Simulation summary

1. a-HfO2-GeO2 (molar ratio 74:26): r²SCAN+rVV10 (remark: a learned potential made the glass) harmonic heat capacity (500 K) 0.361 J/(g K), harmonic heat capacity (600 K) 0.375 J/(g K)
2. a-SnO2–ZnO–HfO2 (66 mol% SnO2, 27 mol% ZnO, 7 mol% HfO2): r²SCAN+rVV10 (remark: a learned potential made the glass) harmonic heat capacity (100 K) 0.163 J/(g K), harmonic heat capacity (150 K) 0.242 J/(g K), harmonic heat capacity (200 K) 0.303 J/(g K), harmonic heat capacity (250 K) 0.348 J/(g K), harmonic heat capacity (300 K) 0.382 J/(g K), harmonic heat capacity (400 K) 0.424 J/(g K)
3. a-Se58S29As13: r²SCAN+rVV10 (remark: a learned potential made the glass) harmonic heat capacity (100 K) 0.252 J/(g K), harmonic heat capacity (150 K) 0.304 J/(g K), harmonic heat capacity (200 K) 0.332 J/(g K), harmonic heat capacity (250 K) 0.348 J/(g K), harmonic heat capacity (300 K) 0.358 J/(g K), harmonic heat capacity (400 K) 0.369 J/(g K)
4. amorphous Si65Na35 oxide: r²SCAN+rVV10 (remark: a learned potential made the glass) harmonic heat capacity (100 K) 0.341 J/(g K), harmonic heat capacity (150 K) 0.500 J/(g K), harmonic heat capacity (200 K) 0.624 J/(g K), harmonic heat capacity (250 K) 0.723 J/(g K), harmonic heat capacity (300 K) 0.805 J/(g K), harmonic heat capacity (400 K) 0.927 J/(g K)